GGA-PBEsol run on trigonal CdTe₂Zn (P3m1, trigonal), at 6 GPa finished: cell volume per atom = 27.9 A^3/atom
PW91 run on cubic Laves phase Co₂Zr, spins ferromagnetic finished: electronic density of states near the Fermi level (within about 0.2 eV) = 1.300 states/eV per atom, largest local magnetic moment (spin contribution) = 0.000 μB, spin polarization P close to the Fermi level = -20.02 %
revTPSS run on cubic FeGa₄MnO₈ (F-43m, cubic), at 9 GPa (remark: doubtful) finished: electronic density of states near the Fermi level (within about 0.4 eV) = 0.657 states/eV per atom
revPBE run on tetragonal Ba₂O₆SnTi (P4/mmm, tetragonal), on the lattice of Pb2SnTiO6 finished: calculated direct gap E_g,dir = 2.114 eV
MACE-MPA-0+D3(BJ) (machine-learned potential) run on monoclinic O₄SiSn (P2₁, monoclinic) finished: E_f = -2.22 eV/atom
rev-vdW-DF2 run on trigonal S₃SeSnW (P3m1, trigonal) finished: electronic density of states near the Fermi level (within about 0.2 eV) = 0.271 states/eV per atom
rigid-ion Morse (force field) run on rutile tin dioxide, -1.2% biaxial strain in the (110) plane finished: frequency of the lowest Γ-point optical mode (negative values denote imaginary frequencies) = 161.5 cm⁻¹
GGA-PBE run on orthorhombic Fe₂O₄Pb (Ama2, orthorhombic) (remark: not the ground state) finished: E_f = -1.13 eV/atom
rSCAN run on PdHgPb4 (I422), +2% uniaxial strain along [001], other dimensions held finished: calculated band gap E_g = 0.00 eV
WC run on tetragonal NbRu₂Ti (P4/mmm, tetragonal) finished: electronic density of states near the Fermi level (within about 0.2 eV) = 0.900 states/eV per atom, mean carrier speed at the Fermi energy = 3.417 10⁵ m/s
GGA-PBEsol run on cubic lanthanum aluminate, -0.75% biaxial strain in the (001) plane finished: strain energy per atom = 1.688 meV atom⁻¹, average in-plane stress (tensile positive) = -3.109 GPa
WC run on cubic BiNPb₃ (Pm-3m, cubic) (remark: doubtful) finished: electronic density of states near the Fermi level (within about 0.2 eV) = 0.480 states/eV per atom
PBE+D3(BJ) run on rhombohedral scandium chloride (R-3, rhombohedral), +4.5% biaxial strain in the (0001) plane, other dimensions held finished: calculated band gap E_g = 3.65 eV
HSE06@PBE run on In2PAs (P3m1), -1% uniaxial strain along [0001] finished: calculated direct gap E_g,dir = 0.852 eV
GFN1-xTB (tight binding) run on Al4PAs3 (Cm) (remark: without LO-TO splitting) finished: top zone-centre optical mode = 402 cm⁻¹
HSE06@PBE run on AgCl₆Nb, sheet finished: ionisation energy = 7.69 eV